When ordered In0.75Ga0.25Te0.25Se0.25S0.5 [Pm, No. 6] is calculated with PBEsol (remark: doubtful: it relaxed to a cell whose proportions differ from the given one's by over 8%), the effective mass of electrons is 0.32 m0.
When CaCdSe2 [R-3m] is calculated with PBEsol, the effective mass of electrons is 0.13 m0.
When Li2AlH5 [P4/mmm, No. 123] is calculated with LDA, the effective mass of electrons is 0.63 m0.
We ran mTASK on CsRbCdBe2O4 [Cm, No. 8] and found that its effective mass of electrons is 0.52 m0.
We ran rMS-RPBEl on Sr3Ag2Mg2P4 [P-3m1] and found that its effective mass of electrons is 0.45 m0.
When ordered In0.2Al0.8Sb [Imm2, No. 44] is calculated with AK13, the effective mass of electrons is 0.24 m0.
We ran PBEsol on MgBeGeSiAs4 [I-4, No. 82] and found that its effective mass of electrons is 0.30 m0.
When Cs2Ag2TiTe4 [C222, No. 21] is calculated with HSE06, the effective mass of electrons is 0.74 m0.
We ran PBEsol on BeCd3ZnTe5 [R3m, No. 160] and found that its effective mass of electrons is 0.09 m0.
When VIrGe [F-43m] is calculated with LDA (VWN) (remark: doubtful: the gap is so narrow that the bands may be inverted), the effective mass of electrons is 0.35 m0.
When ordered Ba1.5Sr0.5HfS4 [C2, No. 5] is calculated with PBEsol, the effective mass of electrons is 2.00 m0.
We ran LDA on Sr2SiO4 [I4/mmm, No. 139] and found that its effective mass of electrons is 0.54 m0.
When Pb2CdSSe2 [Imm2] is calculated with HSE06 (remark: doubtful), the effective mass of electrons is 0.18 m0.
We ran MS0 on Pb2CdSn3S6 [C2/m, No. 12] and found that its effective mass of electrons is 0.19 m0.
When KPN2 [Fd-3m, No. 227] is calculated with PBEsol, the effective mass of electrons is 0.48 m0.
We ran N12 on Cs3OI [Pm-3m] and found that its effective mass of electrons is 0.32 m0.
When AlScGe2O7 [C2, No. 5] is calculated with PBEsol, the effective mass of electrons is 0.42 m0.
We ran HSE06 on AuGaSTe [I212121] and found that its effective mass of electrons is 0.07 m0.
When LiPbCl3 [Pm] is calculated with TASK, the effective mass of electrons is 1.00 m0.
When ZnIn2GeO6 [R-3, No. 148] is calculated with vdW-DF, the effective mass of electrons is 0.20 m0.
We ran GLLB-SC on AsSI [C2/m, No. 12] and found that its effective mass of electrons is 0.26 m0.
We ran mBJ on Li2LuAlO4 [I-42m, No. 121] and found that its effective mass of electrons is 0.51 m0.
We ran LDA on CsZnTlCl4 [I4mm, No. 107] and found that its effective mass of electrons is 0.67 m0.
When Zn3Se2Te [P3m1, No. 156] is calculated with PBEsol+U+D4, the effective mass of electrons is 0.09 m0.
When LaScCS [R3m, No. 160] is calculated with HSE06, the effective mass of electrons is 0.41 m0.
We ran PBEsol on KRbGeAs2 [Ima2] and found that its effective mass of electrons is 1.01 m0.
When Cd3SbClI2 [Pm] is calculated with PBEsol, the effective mass of electrons is 0.14 m0.
We ran r2SCAN+SOC on Cs2PtS2 [Immm, No. 71] (remark: doubtful) and found that its effective mass of electrons is 1.03 m0.
We ran MVS on LiCuSc2S4 [I-42m, No. 121] and found that its effective mass of electrons is 1.36 m0.
We ran r2SCAN+D3(BJ) on K3RbPd2O4 [Cm] (remark: doubtful) and found that its effective mass of electrons is 2.98 m0.
We ran vdW-DF2 on SrCa2Mg6Sb6 [P-31m, No. 162] and found that its effective mass of electrons is 0.31 m0.
We ran r²SCAN on LiIn2AlCl6 [Fm-3m, No. 225] and found that its effective mass of electrons is 0.40 m0.